We ran SevenNet-0 (machine-learned potential) on CsLaSeTe [No. 160] and found that its elastic stiffness c44 is 13.13 GPa, its Hill-averaged Poisson ratio is 0.284, its aggregate compressional wave velocity V_P is 2.974 km s⁻¹, its aggregate shear-wave velocity V_S is 1.633 km s⁻¹ and its Debye temperature (elastic) is 157.7 K.